Calculated properties

compound & space group & case & functional & remark & result \\
\hline
V$_3$MoO$_6$ (vanadium molybdenum oxide) & #146 & +1.2% axial strain in the [0001] direction & PBE & doubtful & DOS within ~0.2 eV of E$_F$ 0.347 states/eV per atom; electron spin polarization in an energy window around E$_F$ 64.16 %; maximum local spin moment 1.297 μB; strain energy per atom 0.838 meV per atom; axial stress under uniaxial loading (tensile positive) 2.524 GPa \\
CaNiGeH & #129 & (100)-plane biaxial strain: -0.5% & r2SCAN & - & DOS within ~0.2 eV of E$_F$ 0.336 states/eV per atom \\
intermetallic TiCu & #38 & -3% axial strain in the [100] direction & revTPSS & - & DOS within ~0.2 eV of E$_F$ 1.013 states/eV per atom \\
intermetallic TaNbW$_5$Mo & #160 & - & r2SCAN & doubtful & DOS within ~0.2 eV of E$_F$ 0.361 states/eV per atom \\
ordered MoGe$_{0.5}$Si$_{1.5}$ & #38 & [100] axis strained by +1.6%, remaining dimensions unchanged & r2SCAN & - & DOS within ~0.2 eV of E$_F$ 0.073 states/eV per atom; strain energy per atom 4.674 meV per atom; axial stress under uniaxial loading (tensile positive) 6.737 GPa \\
L12 Pt$_3$Ga & - & same cell size and shape as Pt$_3$Al & LDA & - & DOS within ~0.2 eV of E$_F$ 0.602 states/eV per atom; average v$_F$ 3.608 10⁵ m/s \\
titanium aluminide & #129 & +3% axial strain in the [110] direction & r2SCAN & - & DOS within ~0.2 eV of E$_F$ 0.894 states/eV per atom; axial stress under uniaxial loading (tensile positive) 1.570 GPa \\
Pt$_5$InP (platinum indium phosphide) & #123 & - & PBE & - & DOS within ~0.2 eV of E$_F$ 0.186 states/eV per atom \\
intermetallic Mn$_3$Co$_3$Sn$_2$ & #115 & - & PBEsol & - & DOS within ~0.2 eV of E$_F$ 1.078 states/eV per atom; electron spin polarization in an energy window around E$_F$ -57.55 %; maximum local spin moment 2.981 μB \\
intermetallic AuAg$_3$In$_2$ & #187 & (0001)-plane biaxial strain: +3.6%, cell clamped out of plane & LDA & - & DOS within ~0.2 eV of E$_F$ 0.241 states/eV per atom \\
MnFe2Pt & Pmm2 & +3% uniaxial strain along [010] & PBE & - & DOS within ~0.2 eV of E$_F$ 0.736 states/eV per atom; electron spin polarization in an energy window around E$_F$ -27.04 %; maximum local spin moment 3.434 μB; strain energy per atom 2.418 meV per atom; axial stress under uniaxial loading (tensile positive) 1.340 GPa \\
niobium diselenide & - & atomically thin sheet, in-plane strain: -1.2%, biaxial & PBEsol & - & DOS within ~0.2 eV of E$_F$ 0.863 states/eV per atom; strain energy per atom 4.383 meV per atom; mean in-plane stress (σ$_{xx}$ + σ$_{yy}$)/2 (negative in compression) -1.567 N/m \\
ordered PtGe$_{0.5}$Si$_{0.5}$ & #26 & - & RPBE & - & DOS within ~0.2 eV of E$_F$ 0.231 states/eV per atom \\
LaZrBr$_2$ (lanthanum zirconium bromide) & - & atomically thin sheet, in-plane strain: +3.6%, biaxial & r2SCAN & - & DOS within ~0.2 eV of E$_F$ 1.071 states/eV per atom; strain energy per atom 17.11 meV per atom; mean in-plane stress (σ$_{xx}$ + σ$_{yy}$)/2 (negative in compression) 2.460 N/m \\
intermetallic Ta$_3$Mo$_4$ & #12 & - & SCAN & - & DOS within ~0.2 eV of E$_F$ 0.464 states/eV per atom \\
ordered InP$_{0.5}$Sb$_{0.5}$ & #8 & (001)-plane biaxial strain: -1.5% & MS2 & - & DOS within ~0.2 eV of E$_F$ 0.398 states/eV per atom \\